First-principles data

We ran r2SCAN on an H atom (of a hydroxyl; nearest O at 0.980 and 1.78 Å; its O has Zn at 2.01 Å (which has 4 O), In at 2.24 Å (4 O)) at interstitial H (charge -1; as a hydroxyl; nearest metals Zn at 2.5 Å, Zn at 2.6 Å, In at 2.7 Å, In at 2.8 Å and In at 3.1 Å) in amorphous multicomponent oxide with In, Ga and Zn cations in a mole ratio of 1:3:6 (remark: such values missed their lab check, which had only other elements; a learned potential made the glass; metals trap two of the electrons, and in HSE06 such forms are almost never as stable as charge +1) and found that its ²H C_Q is 0.242 MHz and its quadrupole asymmetry parameter η is 0.04.
When an H atom (neighbours Ga at 1.59 Å (which has 3 O), Ga at 1.99 Å (4 O); nearest O at 2.59 and 2.62 Å) at an O vacancy holding one H (charge +1; as H on metal; the missing O was bonded to 2 Ga and 1 Zn; nearest metals Ga at 1.6 Å, Zn at 2.4 Å, Ga at 2.4 Å, Ga at 3.1 Å and Ga at 3.1 Å) in gallium zinc oxide (amorphous, 2 Ga per 1 Zn) is calculated with r2SCAN (remark: such values missed their lab check, which had only other elements; a learned potential made the glass), the ²H C_Q is 0.073 MHz and the quadrupole asymmetry parameter η is 0.26.
When an H atom (neighbours Ga at 1.79 Å (which has 4 O), Zn at 1.99 Å (3 O), In at 2.07 Å (4 O); nearest O at 2.47 and 2.56 Å; H at 2.28 Å) at an O vacancy holding two H (charge +2; as one H on metal and a hydroxyl; the missing O was bonded to 1 In, 2 Ga and 1 Zn; nearest metals Ga at 1.7 Å, Zn at 2.0 Å, In at 2.2 Å, Ga at 2.9 Å and In at 3.8 Å) in amorphous multicomponent oxide with In, Ga and Zn cations in a mole ratio of 2:1:1 is calculated with LAK on r²SCAN geometries (remark: such values missed their lab check, which had only other elements; a learned potential made the glass), the ²H C_Q is -0.028 MHz and the quadrupole asymmetry parameter η is 0.27.